At the r²SCAN level, K4Ag3O6 in C2/m, #12 shows an avg. Bader charge (K) of 0.84 e, an avg. Bader charge (Ag) of 0.94 e and an avg. Bader charge (O) of -1.03 e.
At the r²SCAN level, Y2Mg2Ag in I4/mmm shows an avg. Bader charge (Y) of 1.33 e, an avg. Bader charge (Mg) of -0.43 e and an avg. Bader charge (Ag) of -1.79 e.
At the r2SCAN+U level, Na2AgPuBr6 in P21/c shows an avg. Bader charge (Na) of 0.89 e, an avg. Bader charge (Ag) of 0.56 e, an avg. Bader charge (Pu) of 1.93 e and an avg. Bader charge (Br) of -0.71 e.
At the r2SCAN+rVV10 level, C4H5ClN2O4 in P2_1/c, #14 shows an avg. Bader charge (C) of 0.29 e, an avg. Bader charge (H) of 0.24 e, an avg. Bader charge (O) of -1.06 e, an avg. Bader charge (N) of -0.73 e and an avg. Bader charge (Cl) of 3.31 e.
According to r2SCAN+U, UTiF6 in Immm, #71 has an avg. Bader charge (U) of 2.46 e, an avg. Bader charge (Ti) of 2.22 e and an avg. Bader charge (F) of -0.78 e.
At the r²SCAN level, rubidium fluosilicate (Rb2SiF6) in Fm-3m, #225 shows an avg. Bader charge (Rb) of 0.93 e, an avg. Bader charge (Si) of 3.41 e and an avg. Bader charge (F) of -0.88 e.
At the r²SCAN level, HfTiPd2Sn2 in Pm, #6 shows an avg. Bader charge (Hf) of 1.71 e, an avg. Bader charge (Ti) of 1.47 e, an avg. Bader charge (Pd) of -1.49 e and an avg. Bader charge (Sn) of -0.10 e.
According to r²SCAN, MnNiAs in Pnma, #62 has an avg. Bader charge (Mn) of 0.92 e, an avg. Bader charge (Ni) of -0.09 e and an avg. Bader charge (As) of -0.83 e.
At the r²SCAN level, Ta6V3Ni3C2 in Imm2 shows an avg. Bader charge (Ta) of 0.99 e, an avg. Bader charge (V) of 0.45 e, an avg. Bader charge (Ni) of -1.03 e and an avg. Bader charge (C) of -2.10 e.
According to r2SCAN+U, BaCu2Ge2O7 in Pnma, #62 has an avg. Bader charge (Ba) of 1.69 e, an avg. Bader charge (Cu) of 1.19 e, an avg. Bader charge (Ge) of 2.44 e and an avg. Bader charge (O) of -1.28 e.
According to r²SCAN, La2MgP2 in P4/mbm, #127 has an avg. Bader charge (La) of 1.48 e, an avg. Bader charge (Mg) of 0.83 e and an avg. Bader charge (P) of -1.90 e.
According to r2SCAN+U, CoTiRuO6 in P-31c, #163 has an avg. Bader charge (Co) of 1.57 e, an avg. Bader charge (Ti) of 2.36 e, an avg. Bader charge (Ru) of 2.17 e and an avg. Bader charge (O) of -1.02 e.
According to r²SCAN, Zn2In2Ga15 in R-3m, #166 has an avg. Bader charge (Zn) of 0.05 e, an avg. Bader charge (In) of 0.24 e and an avg. Bader charge (Ga) of -0.04 e.
According to r²SCAN, SrY2In2 in P4/mbm, #127 has an avg. Bader charge (Sr) of 1.21 e, an avg. Bader charge (Y) of 1.30 e and an avg. Bader charge (In) of -1.90 e.
According to r²SCAN, Sc4Ni2PtCu in R-3m, #166 has an avg. Bader charge (Sc) of 1.54 e, an avg. Bader charge (Ni) of -1.33 e, an avg. Bader charge (Pt) of -2.18 e and an avg. Bader charge (Cu) of -1.34 e.
At the r²SCAN level, Co4InSn6 in I-42m, #121 shows an avg. Bader charge (Co) of -0.44 e, an avg. Bader charge (In) of 0.33 e and an avg. Bader charge (Sn) of 0.24 e.
According to r²SCAN, Ca2RhGa in P2_1/m, #11 has an avg. Bader charge (Ca) of 1.33 e, an avg. Bader charge (Rh) of -1.86 e and an avg. Bader charge (Ga) of -0.79 e.
At the r²SCAN level, CaZrAu2Ga2 in P-6m2, #187 shows an avg. Bader charge (Ca) of 1.46 e, an avg. Bader charge (Zr) of 1.62 e, an avg. Bader charge (Au) of -1.35 e and an avg. Bader charge (Ga) of -0.19 e.
At the r²SCAN level, Na4ScIn3Si8O24 in C2 shows an avg. Bader charge (Na) of 0.89 e, an avg. Bader charge (Sc) of 2.16 e, an avg. Bader charge (In) of 2.06 e, an avg. Bader charge (Si) of 3.33 e and an avg. Bader charge (O) of -1.61 e.
According to r²SCAN, LaAg8Ga4 in I4/mmm, #139 has an avg. Bader charge (La) of 1.56 e, an avg. Bader charge (Ag) of -0.23 e and an avg. Bader charge (Ga) of 0.08 e.
According to r²SCAN, RbTeF6 in R-3m has an avg. Bader charge (Rb) of 0.94 e, an avg. Bader charge (Te) of 3.22 e and an avg. Bader charge (F) of -0.69 e.
According to r2SCAN+rVV10, BaIn2Bi2 in P6_3/mmc, #194 has an avg. Bader charge (Ba) of 1.27 e, an avg. Bader charge (In) of 0.32 e and an avg. Bader charge (Bi) of -0.95 e.
At the r2SCAN+rVV10 level, Ba2Cd in I4/mmm, #139 shows an avg. Bader charge (Ba) of 0.77 e and an avg. Bader charge (Cd) of -1.55 e.
According to r2SCAN+U, Ba3CoSb2O9 in P6_3/mmc, #194 has an avg. Bader charge (Ba) of 1.61 e, an avg. Bader charge (Co) of 1.48 e, an avg. Bader charge (Sb) of 2.96 e and an avg. Bader charge (O) of -1.36 e.